Computed values

[DD-RSH-CAM] orthorhombic antimony selenide in Pnma, no. 62, Ar interstitial (remark: this charge state isn't settled): distance from the Ar atom to its nearest neighbour, Se (charge 0) = 3.04 Å, distance from the Ar atom to its nearest neighbour, Se (charge -2) = 3.07 Å